Calculated properties

F vacancy in Ag3HfF7 [Cm] (site 4b at 0.36 0.19 0.86, in the growth that favours it most) was studied in r²SCAN with HSE06 band edges (remark: further charges may be stable), where its ΔE$_f$(q = +1) with the Fermi energy at the VBM equals -1.05 eV.

Within r²SCAN+rVV10 with HSE06 band edges, substitutional O on the As site in orthorhombic silicon diarsenide (at (0.17, 0.29, 0), Wyckoff 4g, synthesis conditions most conducive to this defect) is found to have a formation energy (E$_F$ = E$_g$/2) of 2.56 eV.

Br on S's site in AgPS [Pnma] was studied in r²SCAN with HSE06 band edges, where its (0/1+) thermodynamic transition level above the valence band edge equals 0.41 eV, its donor ionization energy (0/1+) equals 0.48 eV, its acceptor ionization energy (1-/0) equals 0.60 eV and its (1-/0) thermodynamic transition level below the conduction band edge equals 0.29 eV.

Within r2SCAN, hole self-trapping in Ag$_2$B$_2$S$_3$Se [C2, No. 5] (remark: no self-trapped carrier was found) is found to have an E$_{trap}$ of 0.00 eV.

Within HSE06, interstitial Hf in Ca2Hf7O16 [R-3] is found to have a (3+/4+) thermodynamic transition level above the valence band edge of 3.47 eV, a (3+/4+) thermodynamic transition level below the conduction band edge of 2.50 eV, a (2+/3+) thermodynamic transition level above the valence band edge of 3.97 eV, a (2+/3+) thermodynamic transition level below the conduction band edge of 2.01 eV, a (1+/2+) thermodynamic transition level above the valence band edge of 4.43 eV and a (1+/2+) thermodynamic transition level below the conduction band edge of 1.54 eV.

Substitutional C on the O site in NASICON-type rubidium zirconium phosphate (Wyckoff position 36f (0.05, 0.21, 0.2)) was studied in HSE06 (remark: further charges may be stable), where its (2+/4+) thermodynamic transition level above the valence band edge equals 1.52 eV, its (2+/4+) thermodynamic transition level below the conduction band edge equals 4.81 eV, its (0/2+) thermodynamic transition level above the valence band edge equals 2.55 eV, its (0/2+) thermodynamic transition level below the conduction band edge equals 3.78 eV, its acceptor ionization energy (1-/0) equals 4.06 eV and its (1-/0) thermodynamic transition level below the conduction band edge equals 2.27 eV.

C14H12FeN2O6 [C2/c] was studied in r²SCAN+rVV10, where its exfoliation energy per unit area equals 12.1 meV Å⁻², its exfoliation energy equals 11 meV per atom, its ionization potential of the 2D sheet equals 2.89 eV and its monolayer electron affinity χ equals 1.77 eV.

Within r²SCAN+U, a random alloy of Ni0.75Fe0.25TiO3 [R-3] is found to have a mixing energy per atom (ΔE$_{mix}$) of 1.9 meV per atom, an enthalpic interaction parameter of 0.052 eV per shared site, a theoretical density of 4.99 g/cc and a volume expansion relative to Vegard's rule of 0.0 %.

Within RPA+ on r²SCAN's orbitals, interstitial Ta ($\mathrm{Ta_{i}}$) diffusion in diamond-cubic germanium (charge state +1, unpaired electrons: 2) (remark: r2SCAN's gap at that k-point is only 0.34 eV in one structure, and the RPA is unsure at small gaps) is found to have a ΔE$_m$ for three-dimensional migration of 1.28 eV.

Within r²SCAN with HSE06 band edges, an O monovacancy in scheelite-type dysprosium orthoniobate (remark: further charges may be stable; 4f levels left out) is found to have a (1+/2+) thermodynamic transition level above the valence band edge of 3.23 eV, a (1+/2+) thermodynamic transition level below the conduction band edge of 2.23 eV, a (0/1+) thermodynamic transition level above the valence band edge of 4.02 eV and a donor ionization energy (0/1+) of 1.44 eV.

I$_6$Na$_2$U [R$\bar{3}$, No. 148] was studied in r²SCAN+rVV10, where its exfoliation energy per unit area equals 10.7 meV Å⁻², its exfoliation energy equals 61 meV per atom, its ionization potential of the 2D sheet equals 6.23 eV and its monolayer electron affinity χ equals 5.20 eV.

a δ-germanium(IV) sulfide(110) slab (terminated by S over Ge) was studied in r²SCAN+rVV10, where its outward relaxation of surface S atoms relative to the slab center equals -0.02 Å.

The Ga-Sn pair ($\mathrm{Ga_{Zn}}$–$\mathrm{Sn_{Zn}}$) in wurtzite zinc(II) oxide [P6$_3$mc, No. 186] was studied in HSE06, where its metastable (2+/3+) thermodynamic transition level above the valence band edge equals 2.06 eV, its metastable (2+/3+) thermodynamic transition level below the conduction band edge equals 0.47 eV, its metastable (1+/2+) thermodynamic transition level above the valence band edge equals 1.97 eV and its metastable (1+/2+) thermodynamic transition level below the conduction band edge equals 0.56 eV.

an Al$_3$Ba$_{10}$Ge$_7$(10$\bar{1}$0) slab [P6$_3$/mcm, No. 193] (terminated by 2 Ge over 2 Ba) was studied in r2SCAN, where its work function Φ equals 3.0 eV.

Interstitial Br ($\mathrm{Br_{i}}$) diffusion in zinc blende gallium(III) arsenide (charge state -1) was studied in RPA+ on HSE06's orbitals (remark: not checked against measurements), where its ΔE$_m$ for three-dimensional migration equals 0.85 eV.

Within r2SCAN, a random alloy of SrZr0.75Sn0.25O3 [I4/mcm] (remark: The cell didn't keep the structure that is given, since the atoms of one kind of site moved 0.35 Å together, so its values are those of a distorted form) is found to have a formation enthalpy of -3.3 eV/atom.

Within r²SCAN with HSE06 band edges, Cl on O's site in NaPO3 [P-1] (site 2i at 0.13 0.73 0.51, in the growth that favours it most) is found to have a ΔE$_f$(q = +1) with the Fermi energy at the VBM of -1.90 eV, a ΔE$_f$(q = 0) with the Fermi energy at the VBM of 2.62 eV and a ΔE$_f$(q = -1) with the Fermi energy at the VBM of 6.90 eV.

a CoNbP(001) slab [Pnma, No. 62] (terminated by Nb over P) was studied in r2SCAN, where its isotropic surface stress f (tensile positive) equals 3.4 N/m.

Substitutional P on the Ge site in LT-GePtTi was studied in HSE06 (remark: further charges may be stable), where its (0/1+) thermodynamic transition level above the valence band edge equals 1.47 eV and its donor ionization energy (0/1+) equals 0.16 eV.

Within r²SCAN+U, the (001) surface of CoSn2O5 [Cmcm] (ending in CoO over O, from the bulk band edges) is found to have a CBM depth below vacuum of 3.9 eV.

Within r²SCAN+rVV10, a self-trapped electron in SrCaSe2 [P4/nmm] (remark: no self-trapped carrier was found) is found to have an E$_{trap}$ of 0.00 eV.

CrF$_4$Sr [I4/mcm, No. 140] was studied in r²SCAN+U, where its shortest Cr–F bond length equals 1.97 Å and its shortest Sr–F bond length equals 2.49 Å.

Within r²SCAN with HSE06 band edges, Cu on Ba's site in rhombohedral BaTiO3 [R3m] (in the growth that favours it most) is found to have a formation energy (E$_F$ = E$_g$/2) of 1.44 eV.

Substitutional N on the O site in columbite-type magnesium metavanadate [Pbcn, No. 60] (8d site (0.25, 0.36, 0.4)) was studied in HSE06 (remark: further charges may be stable), where its (2+/3+) thermodynamic transition level above the valence band edge equals 1.30 eV, its (2+/3+) thermodynamic transition level below the conduction band edge equals 2.26 eV, its (1+/2+) thermodynamic transition level above the valence band edge equals 1.52 eV, its (1-/1+) thermodynamic transition level above the valence band edge equals 2.02 eV and its (1-/1+) thermodynamic transition level below the conduction band edge equals 1.54 eV.